Pb$_{2}$Ca (P6$_{3}$/mmc), (0001)-plane biaxial strain: -1% / r2SCAN / length of lattice vector a: 5.415 Å / cell parameter along the c axis: 7.516 Å / ρ: 7.910 g/cm^3 / average nearest-neighbor distance: 3.286 Å / minimum first-shell distance around Ca: 3.522 Å / maximum distance from Ca to its first-shell neighbors: 3.785 Å
Ga2Al3As3Sb2 (R3m), +3% biaxial strain in the (11-20) plane / PBEsol / length of lattice vector a: 4.229 Å / cell parameter along the c axis: 52.46 Å / ρ: 4.327 g/cm^3 / average nearest-neighbor distance: 2.548 Å / minimum first-shell distance around As: 2.506 Å / maximum distance from As to its first-shell neighbors: 2.580 Å
VBiS$_{4}$ (P$\bar{6}$m2), under uniaxial strain of +1.6% in the [11$\bar{2}$0] direction / PBE+D3(BJ) / length of lattice vector a: 3.414 Å / cell parameter along the c axis: 11.87 Å / ρ: 5.332 g/cm^3 / average nearest-neighbor distance: 2.564 Å / minimum first-shell distance around S: 2.416 Å / maximum distance from S to its first-shell neighbors: 2.719 Å
Rb4CuPBr3 (P-6m2), at 0.5 GPa / PBE / length of lattice vector a: 9.977 Å / cell parameter along the c axis: 4.250 Å / ρ: 3.065 g/cm^3 / average nearest-neighbor distance: 3.105 Å / minimum first-shell distance around Cu: 2.125 Å / maximum distance from Cu to its first-shell neighbors: 2.125 Å
Ga$_{2}$BiLaO$_{6}$ (P4/mmm), 9 GPa / PBE / length of lattice vector a: 3.851 Å / cell parameter along the c axis: 7.691 Å / ρ: 8.493 g/cm^3 / average nearest-neighbor distance: 2.082 Å / minimum first-shell distance around Ga: 1.914 Å / maximum distance from Ga to its first-shell neighbors: 1.931 Å
MgB$_{2}$CrO$_{6}$ (R$\bar{3}$) / PBE+U / length of lattice vector a: 4.649 Å / cell parameter along the c axis: 14.60 Å
CoAl (C2/m) / PBE / length of lattice vector a: 8.474 Å / unit cell dimension b: 3.862 Å / cell parameter along the c axis: 4.955 Å / ρ: 5.870 g/cm^3 / average nearest-neighbor distance: 2.433 Å / lattice angle β of the conventional cell: 115.9 degrees; vs experiment: CoAl (Pm-3m): density = 6.04 g/cm³ (given as specific gravity)
VZr$_{4}$C$_{5}$ (R$\bar{3}$m), (0001)-plane biaxial strain: +0.75% / PBEsol / length of lattice vector a: 3.262 Å / cell parameter along the c axis: 39.20 Å / ρ: 6.565 g/cm^3 / average nearest-neighbor distance: 2.279 Å / minimum first-shell distance around V: 2.186 Å / maximum distance from V to its first-shell neighbors: 2.186 Å
Al$_{2}$ScGa$_{3}$N$_{6}$ (P31m) / PBEsol / length of lattice vector a: 5.583 Å / cell parameter along the c axis: 5.105 Å / ρ: 4.725 g/cm^3 / average nearest-neighbor distance: 1.928 Å / minimum first-shell distance around Al: 1.882 Å / maximum distance from Al to its first-shell neighbors: 1.902 Å
Sn2GeSi (C222) / PBEsol / length of lattice vector a: 3.010 Å / unit cell dimension b: 7.621 Å / cell parameter along the c axis: 7.612 Å / ρ: 6.430 g/cm^3 / average nearest-neighbor distance: 2.777 Å
rutile hafnium dioxide / PBE / length of lattice vector a: 4.860 Å / cell parameter along the c axis: 3.224 Å / ρ: 9.181 g/cm^3 / average nearest-neighbor distance: 2.095 Å; vs experiment: HfO2 (phase not stated): density = 10.2 g/cm³
Ge$_{7}$C (C2/m), (001)-plane biaxial strain: +0.75% / PBEsol / length of lattice vector a: 12.64 Å / unit cell dimension b: 7.699 Å / cell parameter along the c axis: 9.068 Å / ρ: 5.386 g/cm^3 / average nearest-neighbor distance: 2.186 Å / minimum first-shell distance around C: 2.042 Å
Bi2TaS3 (P-3m1), at 1 GPa / LDA / length of lattice vector a: 4.253 Å / cell parameter along the c axis: 8.009 Å / ρ: 9.202 g/cm^3 / average nearest-neighbor distance: 2.753 Å / Ta-site bond length averaged over the 6 nearest neighbours: 2.547 Å
RuZrSr$_{2}$O$_{6}$ (I4/m) / LDA / length of lattice vector a: 5.586 Å / cell parameter along the c axis: 8.016 Å / ρ: 6.155 g/cm^3 / average nearest-neighbor distance: 2.092 Å
antimony(III) selenide (Sb$_{2}$Se$_{3}$) (Pnma) / PBE+D3(BJ) / length of lattice vector a: 11.68 Å / unit cell dimension b: 3.989 Å / cell parameter along the c axis: 11.31 Å / ρ: 6.056 g/cm^3 / average nearest-neighbor distance: 2.692 Å; vs experiment: a = 11.68 Å (300 K, on the paper's own axes), density = 5.84 g/cm³ (orthorhombic)
PdCoFe$_{2}$ (P4/mmm), (001)-plane biaxial strain: -3% / PBE / length of lattice vector a: 2.665 Å / cell parameter along the c axis: 7.015 Å / ρ: 9.236 g/cm^3 / average nearest-neighbor distance: 2.509 Å / minimum first-shell distance around Co: 2.457 Å / maximum distance from Co to its first-shell neighbors: 2.665 Å